Computed values

α-tantalum metal by PBEsol → DOS within ~0.2 eV of EF 1.340 states/eV per atom, Fermi velocity averaged over the Fermi surface 5.959 10⁵ m/s
PdPtSTe (R3m) by LDA (VWN) → DOS within ~0.2 eV of EF 0.557 states/eV per atom, Fermi velocity averaged over the Fermi surface 5.574 10⁵ m/s
Hf4CN2 (I-4m2), -2.4% biaxial strain in the (100) plane by PBEsol → DOS within ~0.2 eV of EF 0.488 states/eV per atom, avg. in-plane stress (+ = tension) -11.95 GPa
FeRhPtAl (Pmmm), at 3 GPa by PBEsol → DOS within ~0.2 eV of EF 0.821 states/eV per atom, Fermi velocity averaged over the Fermi surface 2.862 10⁵ m/s, degree of spin polarisation around EF -68.06 %, maximum atom-resolved spin moment 2.968 μB
HfTa3 (Cmmm), -1.5% uniaxial strain along [001] by PBEsol → DOS within ~0.2 eV of EF 1.480 states/eV per atom, energy difference ΔE with respect to the unstrained lattice 2.043 meV atom⁻¹, σ_uniaxial (tensile > 0) -2.224 GPa
dyscrasite (Ag3Sb) (Pmm2), under +3% shear between [001] and [010] by SCAN → DOS within ~0.2 eV of EF 0.280 states/eV per atom, Fermi velocity averaged over the Fermi surface 9.635 10⁵ m/s
Cr3Si-type PtTi3 by r2SCAN → DOS within ~0.2 eV of EF 1.142 states/eV per atom
AlLuBi2O6 (P4/mmm), in the Bi2ScAlO6 lattice by optB86b-vdW → DOS within ~0.2 eV of EF 0.139 states/eV per atom
InLa3C (Pm-3m) by PBEsol → DOS within ~0.2 eV of EF 0.747 states/eV per atom, VRH shear modulus G 36.49 GPa, isotropic Young's modulus in the Voigt–Reuss–Hill (VRH) scheme 91.10 GPa, C11 111.4 GPa, C12 34.73 GPa, C44 35.32 GPa
TiW2CN2 (P-6m2) by PBEsol → DOS within ~0.2 eV of EF 0.247 states/eV per atom, isotropically averaged Drude plasma energy 2.563 eV, bare in-plane plasma frequency ωp,ab 2.997 eV, Drude ħω_p (c-axis component) 1.318 eV, ρ0λ averaged over transport directions 25.87 10⁻¹⁶ Ω m², in-plane ρλ product 18.76 10⁻¹⁶ Ω m²
CdHg2 (I4/mmm), in the Hf2Cd lattice by PBE → DOS within ~0.2 eV of EF 0.332 states/eV per atom, Fermi velocity averaged over the Fermi surface 12.26 10⁵ m/s
TaYSe4 (P-6m2) by rev-vdW-DF2 → DOS within ~0.2 eV of EF 1.074 states/eV per atom
C49 zirconium disilicide, -1% isotropic strain within the (001) plane by LDA → DOS within ~0.2 eV of EF 0.212 states/eV per atom
silver aluminium telluride (P3m1) by BLYP → DOS within ~0.2 eV of EF 0.187 states/eV per atom, Fermi velocity averaged over the Fermi surface 2.575 10⁵ m/s
CuPt-type Ga2SbAs by PBE+D3(BJ) (remark: doubtful) → DOS within ~0.2 eV of EF 0.030 states/eV per atom
MoTiSe2Te2 (P-6m2), -0.8% isotropic strain within the (0001) plane by PBE+D3(BJ) → DOS within ~0.2 eV of EF 0.571 states/eV per atom, energy difference ΔE with respect to the unstrained lattice 1.569 meV atom⁻¹, avg. in-plane stress (+ = tension) -0.968 GPa
Zr3Pt (P63/mmc) by PBE → DOS within ~0.2 eV of EF 1.069 states/eV per atom
Al2Mo3Nb3 (R32), +2% isotropic strain within the (0001) plane by revPBE → DOS within ~0.2 eV of EF 0.966 states/eV per atom, energy difference ΔE with respect to the unstrained lattice 10.60 meV atom⁻¹, avg. in-plane stress (+ = tension) 5.124 GPa
Ag2H2PCl (Amm2), pressure: 3 GPa by LDA → DOS within ~0.2 eV of EF 0.068 states/eV per atom
SnTiSe4, ultrathin sheet by PBE (remark: doubtful) → DOS within ~0.2 eV of EF 0.242 states/eV per atom
VTaS5 (Pm), pressure: 1 GPa by SCAN → DOS within ~0.2 eV of EF 0.434 states/eV per atom
AlCu (Fd-3m) by PBEsol → DOS within ~0.2 eV of EF 0.411 states/eV per atom, Fermi velocity averaged over the Fermi surface 8.331 10⁵ m/s
Sn2RuPdLa (I-4m2), +1.6% strain along [001], no Poisson relaxation by PBEsol → DOS within ~0.2 eV of EF 0.616 states/eV per atom, energy difference ΔE with respect to the unstrained lattice 2.477 meV atom⁻¹, σ_uniaxial (tensile > 0) 2.341 GPa
Hf3Se5Te (P3m1) by r2SCAN+D3(BJ) (remark: doubtful) → DOS within ~0.2 eV of EF 0.078 states/eV per atom